Compound  Space group  Theory  Result
ordered MoTe0.5SeS0.5  P3m1  r2SCAN+rVV10  ε2 at 3 eV excluding the intraband (Drude) term 15; ε2 at 5 eV excluding the intraband (Drude) term 14
Sr4Tl2N  I41/amd  r2SCAN  ε2 at 3 eV excluding the intraband (Drude) term 8.7; ε2 at 5 eV excluding the intraband (Drude) term 3.6
Pt7Ge2Sb  I4/mmm  r2SCAN  ε2 at 0.5 eV excluding the intraband (Drude) term 39; ε2 at 0.75 eV excluding the intraband (Drude) term 41; ε2 at 1 eV excluding the intraband (Drude) term 48; ε2 at 1.25 eV excluding the intraband (Drude) term 57; ε2 at 1.5 eV excluding the intraband (Drude) term 40; ε2 at 2 eV excluding the intraband (Drude) term 22
AlGaZn2Ba  I-4m2  r2SCAN  ε2 at 3 eV excluding the intraband (Drude) term 13; ε2 at 5 eV excluding the intraband (Drude) term 6.2
GdCu2Ge2  I4/mmm  r2SCAN  ε2 at 0.5 eV excluding the intraband (Drude) term 21; ε2 at 0.75 eV excluding the intraband (Drude) term 24; ε2 at 1 eV excluding the intraband (Drude) term 33; ε2 at 1.25 eV excluding the intraband (Drude) term 29; ε2 at 1.5 eV excluding the intraband (Drude) term 20; ε2 at 2 eV excluding the intraband (Drude) term 17
V2Ta2C3  C2/m  r2SCAN  ε2 at 3 eV excluding the intraband (Drude) term 16; ε2 at 5 eV excluding the intraband (Drude) term 11
Zn3Au4Ag  I4/mmm  r2SCAN  ε2 at 3 eV excluding the intraband (Drude) term 6.6; ε2 at 5 eV excluding the intraband (Drude) term 4.0
Pd2La2Ge  Immm  r2SCAN  ε2 at 0.5 eV excluding the intraband (Drude) term 49; ε2 at 0.75 eV excluding the intraband (Drude) term 30; ε2 at 1 eV excluding the intraband (Drude) term 25; ε2 at 1.25 eV excluding the intraband (Drude) term 24; ε2 at 1.5 eV excluding the intraband (Drude) term 25; ε2 at 2 eV excluding the intraband (Drude) term 19
Rh6LaGe4  P-6m2  r2SCAN  ε2 at 3 eV excluding the intraband (Drude) term 15; ε2 at 5 eV excluding the intraband (Drude) term 9.4
Zn2LaCa2Si2  R-3m  r2SCAN+rVV10  ε2 at 0.5 eV excluding the intraband (Drude) term 29; ε2 at 0.75 eV excluding the intraband (Drude) term 30; ε2 at 1 eV excluding the intraband (Drude) term 21; ε2 at 1.25 eV excluding the intraband (Drude) term 16; ε2 at 1.5 eV excluding the intraband (Drude) term 15; ε2 at 2 eV excluding the intraband (Drude) term 15
ZnMg2Ca  P4/nmm  r2SCAN  ε2 at 3 eV excluding the intraband (Drude) term 4.0; ε2 at 5 eV excluding the intraband (Drude) term 2.2
RhLaN3  Cmmm  r2SCAN  ε2 at 0.5 eV excluding the intraband (Drude) term 22; ε2 at 0.75 eV excluding the intraband (Drude) term 29; ε2 at 1 eV excluding the intraband (Drude) term 23; ε2 at 1.25 eV excluding the intraband (Drude) term 17; ε2 at 1.5 eV excluding the intraband (Drude) term 17; ε2 at 2 eV excluding the intraband (Drude) term 13
Ta2LaN4  Cmcm  r2SCAN  ε2 at 0.5 eV excluding the intraband (Drude) term 1.0; ε2 at 0.75 eV excluding the intraband (Drude) term 1.6; ε2 at 1 eV excluding the intraband (Drude) term 1.6; ε2 at 1.25 eV excluding the intraband (Drude) term 6.0; ε2 at 1.5 eV excluding the intraband (Drude) term 9.2; ε2 at 2 eV excluding the intraband (Drude) term 6.8
CaZnSb2  I4/mmm  r2SCAN+rVV10  ε2 at 3 eV excluding the intraband (Drude) term 31; ε2 at 5 eV excluding the intraband (Drude) term 9.7
Ir5Mg2SiB2  P4/mbm  r2SCAN  ε2 at 3 eV excluding the intraband (Drude) term 12; ε2 at 5 eV excluding the intraband (Drude) term 11
AuF  P21/m  r2SCAN+rVV10  ε2 at 3 eV excluding the intraband (Drude) term 11; ε2 at 5 eV excluding the intraband (Drude) term 3.5